vdW-DF2 run on CsCl-type CsBr, -2.4% biaxial strain in the (110) plane (remark: doubtful) finished: hole eff. mass (directional harmonic avg.) = 1.335 m_0
PET-OMat-S (machine-learned potential) run on TiNi7 (P-6m2, #187) finished: arithmetic mean of the Voigt and Reuss shear moduli = 73.85 GPa, VRH Young's modulus = 196.6 GPa, elastic constant C11 = 302.8 GPa, elastic constant C12 = 155.6 GPa, elastic constant C13 = 119.5 GPa, elastic constant C33 = 346.3 GPa